Computed values

Within HSE06-D3(BJ)//r2SCAN+rVV10, the etch step (*O)Si(OH)3 + H2O(g) → *OH + Si(OH)4(g) (H2O breaking the last Si-O back bond; once the site has reacted with 2 H2O) on OH-functionalized amorphous SiO2 at 4.1 OH/nm² (Si site with initial Si-O bond lengths of 1.61, 1.61, 1.63 and 1.65 Å, cleavage of the 1.63 Å bond, 1.45 nm² surface cell) (remark: r2SCAN+rVV10 missed its lab check on barriers; a better way to the gas may need less; one patch of a glass that a learned potential made; one site of one small amorphous model; the surface is metastable, as it has a lower form) is found to have an overall reaction barrier, taken as the greatest climb from any state to a later one on the energy profile including desorption of 1.65 eV. Within optB88-vdW//r2SCAN+rVV10, the reaction HfCp(NMe2)3 → C11H22HfN3* + H* (by C-H scission; HfCp(NMe2)3 = (cyclopentadienyl)tris(dimethylamido)hafnium) at a full inhibitor layer of acetic acid (bound by AcOH → C2H3O2* + ½ H2; 7.6 per nm²), less one molecule per cell, on clean ruthenium (0001) surface (1.57 nm² of surface per supercell) (remark: not checked against measurements; a product has no bond to the surface, and might desorb) is found to have a reaction energy from the separated reactants to the adsorbed products of 0.19 eV. gaseous WOCl4(C2H4) (name: tetrachloro(ethylene)oxotungsten) was studied in binary-encounter-Bethe (BEB) theory on Hartree-Fock orbitals with an ωB97M-V threshold (remark: not checked against measurements; Hartree-Fock's electronic state may differ from DFT's), where its peak value of the total electron ionisation cross-section Q_ion equals 21.2 Å² and its electron impact energy at maximum σ_ion equals 77 eV. Within ωB97X-D3(BJ), gaseous InHCl⁺ (singlet, cation of: chlorohydridoindium) is found to have an energy of zero-point vibrations of 0.212 eV. interstitial F in non-crystalline In-Zn oxide of metal ratio In:Zn = 2:1 (fluoride site at q = -1, bond lengths F–Zn 1.98 and 1.98 Å, F–In 2.46 Å, EF at the CBM, relative to ½F2) was studied in r²SCAN (remark: a learned potential made the glass; not checked against measurements; one site in one model), where its formation energy in charge state -1 equals -2.73 eV. A surface Ru atom (bonded to 6 Al and 4 Ru, and to Br of the adsorbate; 0.1 Å above the adsorbate-free surface's top heavy atom; one of 2 alike) beside intact adsorbed SiBr4 on clean RuAl(110) (surface concentration Γ = 1.00 nm⁻²) was studied in PBEsol ΔSCF on r2SCAN+rVV10 geometries (remark: its lab check passed, but had no case like this; at best metastable, as a reacted form is lower), where its Ru 3d5/2 CLS relative to the substrate component equals 0.03 eV. Ti2Rh (space group I4/mmm) was studied in r2SCAN + Boltzmann transport with electron-phonon scattering (remark: this method missed its lab check on Hall coefficients for a constant mean free path), where its ordinary Hall coefficient R0 at 295 K in a weak field parallel to a (negative for electron-like carriers) equals -0.698 ×10⁻¹⁰ m³/C, its weak-field ordinary Hall constant at 295 K for a c-axis field (positive if hole-like) equals 4.76 ×10⁻¹⁰ m³/C, its ordinary RH at 295 K (low-field limit, directional average, negative if electron-like) equals 1.12 ×10⁻¹⁰ m³/C and its phonon-limited Hall mobility at 295 K from direction-averaged transport coefficients equals 12 cm²/(V s). Within PBEsol on r2SCAN+rVV10 geometries, a rutile (101) TiO2/HfO2 SL (unstressed stack of alternating 1- and 1-cation-plane slabs, Pc space group, ideal rutile coordinate system) (remark: not checked against measurements) is found to have an a-axis Born effective charge averaged over the O atoms of -2.75 e, a mean Born effective charge Z*bb of O of -2.85 e and a site-averaged BEC of O along c of -3.33 e. the reaction Ti(N(CH3)2)* → Ti(CH3NCH2)* + H* on Si-terminated C49-TiSi2(021) (axes a < c < b) was studied in RPBE//rev-vdW-DF2 (remark: the barrier may be too low, as DFT didn't follow the whole path), where its activation energy from the adsorbed reactant equals 1.19 eV. Within PBEsol + Boltzmann transport with a constant mean free path, tetragonal Nb3Au2 (space group I4/mmm) (r²SCAN geometry) (remark: the same calculation in r2SCAN missed its lab check) is found to have a Hall carrier density at 295 K from the absolute value of the average Hall coefficient of 4.62 ×10²² cm⁻³ and a ratio of Hall mobility to mean free path (in nm) at 295 K of 1.13 cm²/(V s). The reaction InCl3(g) → InCl2* + Cl* (dissociative adsorption) at two bonded surface atoms (bare Si and bare Si) on otherwise H-passivated Si(110) surface (slab model with a 1.25 nm² lateral cell) was studied in HSE06-D3(BJ)//r2SCAN+rVV10 with a ωB97M-V cluster correction (remark: not checked against measurements), where its reaction energy with the separated reactants as the zero of energy, to the product equals -3.21 eV. The reaction O-H* + Hf(MeCp)2Me2 → O-Hf(MeCp)2Me* + CH4 (Hf(MeCp)2Me2 = dimethylbis(methylcyclopentadienyl)hafnium) on a-Al2O3 with an OH site density of 7.2 sites/nm² (2.22 nm² of surface per supercell) was studied in rev-vdW-DF2//r2SCAN+rVV10 (remark: not checked against measurements; one patch of a glass that a learned potential made; the slab has a lower form), where its reaction energy from the separated reactants to the adsorbed products equals -2.69 eV, its reaction energy from the separated reactants to the separated products equals -2.48 eV and its product desorption energy equals 0.21 eV.